First-principles data

As_Si (site 2 of 3) in Ir2Pt2GeSi3 (Pm) (x_As = 16.7%) was studied in DFT (LDA), where its density of states within about 0.4 eV of the Fermi level equals 0.215 states/eV per atom.

NbMoS3 (P21/m) was studied in WC, where its density of states within about 0.4 eV of the Fermi level equals 0.393 states/eV per atom.

Mg2BiSbN4 (I-4m2) was studied in revPBE, where its density of states within about 0.4 eV of the Fermi level equals 0.210 states/eV per atom.

Within DFT-r2SCAN, Ta_W in WReO6 (P4/mmm) (on 1 of 4 sublattice sites) (remark: doubtful) is found to have a density of states within about 0.4 eV of the Fermi level of 0.155 states/eV per atom.

Within DFT-PBE, P substituting for Se in HfZrCSe (R3m) (under -2.4% of biaxial strain in the (0001) plane, 25% P) is found to have a density of states within about 0.4 eV of the Fermi level of 0.268 states/eV per atom.

Within DFT-PBEsol, Ca3Au (Pnma) is found to have a density of states within about 0.4 eV of the Fermi level of 0.885 states/eV per atom.

Ta3WN4 (P-6m2) was studied in SCAN, where its density of states within about 0.4 eV of the Fermi level equals 0.232 states/eV per atom.

Sb_Si (site 4 of 5) in Sn3Si5 (P1) (on 1 of 20 sublattice sites) was studied in DFT-r2SCAN, where its density of states within about 0.4 eV of the Fermi level equals 0.169 states/eV per atom.

BaLaAuSi3 (Amm2) was studied in DFT (LDA), where its density of states within about 0.4 eV of the Fermi level equals 0.522 states/eV per atom.

A neutral Sb-on-S antisite (next to 3 Mo and 1 Sb) in Mo6SbS8 (R-3) (30-atom cell) was studied in DFT-PBEsol, where its density of states within about 0.4 eV of the Fermi level equals 0.466 states/eV per atom.

Zn_Si in Ni3Si (trinickel silicide) (Pm-3m) (on 1 of 8 sublattice sites) was studied in DFT-PBE (remark: doubtful), where its density of states within about 0.4 eV of the Fermi level equals 0.643 states/eV per atom, its spin polarisation near the Fermi level equals -8.73 % and its net spin moment of the cell equals 1.347 μB.

Within rev-vdW-DF2, TiSnS4 (P2/m) is found to have a density of states within about 0.4 eV of the Fermi level of 0.232 states/eV per atom.